DFT results

| Crystal | Method | Hafnium-nitrogen distance in the activated complex (bond being broken) [Å] | Modulus of the imaginary harmonic frequency of the transition structure on a rigid slab [cm⁻¹] | net Bader charge of the adsorbate at the transition state [e] | Zero-point energy contribution to the forward activation barrier [eV] |
|---|---|---|---|---|---|
| the reaction Hf(NH3)I3* → HfI3* + NH3* on Hf/N-terminated HfN(100) | rev-vdW-DF2 | 3.71 | 182 | -0.70 | -0.05 |